Simulation summary

With r2SCAN+rVV10, we obtain for Sn4Se4Br (I4/m, tetragonal) a bulk elastic modulus of 35 GPa.